Simulation summary

- tetragonal W₃V₂Ta in P4/mmm, Nb_W center (next to 8 V and 6 W), 1-in-12 replacement: GGA-PBEsol density of states within about 0.4 eV of the Fermi energy 0.869 states/eV per atom
- Zr3TaC2N2 in R-3m, neutral Ta vacancy, 32-atom cell: r²SCAN density of states within about 0.4 eV of the Fermi energy 0.239 states/eV per atom
- tetragonal Cu₈Ni₄Sr in I4/mmm: PET-OMat-S (machine-learned potential) bulk modulus 116 GPa
- SrMgSi in Pnma: r²SCAN volume per atom 25.4 Å³ per atom
- A15 W, Sn_W center (14-fold site), 1-in-32 replacement: MS0 density of states within about 0.4 eV of the Fermi energy 0.462 states/eV per atom
- TiMo6 in Fmmm: r²SCAN cell parameter a 3.150 Å, unit cell dimension b 4.483 Å, lattice parameter c 31.08 Å, density ρ 9.437 g/cm³, average distance from each atom to its closest neighbor 2.714 Å, minimum nearest-neighbour distance 2.706 Å
- pyroxene ZnCaGe₂O₆, In_Ge center, 1-in-8 replacement: GGA-PBEsol total spin magnetic moment of the cell 1 μB, maximum spin magnetic moment on a single atom 0.223 μB
- monoclinic ZnMgC₂N₄ in P2/m: LDA volume per atom 10.3 Å³ per atom